Calculated properties

1. ZnP3 (Pmmn), at 300 K: r2SCAN meta-GGA (remark: metallic, and in good metals electrons carry most of the heat; the lattice part leaves out scattering by electrons, so may be too high) lattice thermal conductivity (k_L) 13 W/m-K, k_L (no isotope scattering) 14 W/m-K, κ_ph with boundary scattering for 100 nm grains 6.7 W/m-K, thermal diffusivity of the lattice 6.8 mm²/s, isochoric heat capacity Cv 1.93 MJ/(m³ K), heat-capacity-weighted anharmonic phonon linewidth as a percentage of frequency 1.2
2. CoCrS₂ (P4̄m2), absolute temperature 600 K: r2SCAN+rVV10 (remark: metallic, and in good metals electrons carry most of the heat; the lattice part leaves out scattering by electrons, so may be too high) lattice thermal conductivity (k_L) 10 W/m-K, k_L (no isotope scattering) 10 W/m-K, κ_ph with boundary scattering for 100 nm grains 6.2 W/m-K, thermal diffusivity of the lattice 4.5 mm²/s, isochoric heat capacity Cv 2.24 MJ/(m³ K), heat-capacity-weighted anharmonic phonon linewidth as a percentage of frequency 2.9
3. Cu₂CdGeTe₂S₂ (C2), absolute temperature 300 K: r2SCAN meta-GGA a-axis phonon thermal conductivity κ_ph 3.7 W/m-K, b-direction phonon thermal conductivity k_ph 3.8 W/m-K, κ_L,c 3.8 W/m-K
4. Zr2Pt2AlBi (I-42d), at 300 K: r2SCAN meta-GGA a-axis phonon thermal conductivity κ_ph 10 W/m-K, b-direction phonon thermal conductivity k_ph 10 W/m-K, κ_L,c 9.2 W/m-K
5. CuNbO₃ (P2₁/c), absolute temperature 300 K: r2SCAN meta-GGA a-axis phonon thermal conductivity κ_ph 3.8 W/m-K, b-direction phonon thermal conductivity k_ph 3.4 W/m-K, κ_L,c 2.7 W/m-K
6. LaBiSnO₆ (P3̄1c), absolute temperature 600 K: r2SCAN meta-GGA a-axis phonon thermal conductivity κ_ph 3.5 W/m-K, b-direction phonon thermal conductivity k_ph 3.5 W/m-K, κ_L,c 2.6 W/m-K
7. Ni₂VO₃(PO₄) (Cm), absolute temperature 600 K: r2SCAN+U a-axis phonon thermal conductivity κ_ph 2.1 W/m-K, b-direction phonon thermal conductivity k_ph 1.9 W/m-K, κ_L,c 2.1 W/m-K
8. MgZrSe₃ (P2₁/m), absolute temperature 300 K: r2SCAN+rVV10 a-axis phonon thermal conductivity κ_ph 1.6 W/m-K, b-direction phonon thermal conductivity k_ph 3.4 W/m-K, κ_L,c 2.3 W/m-K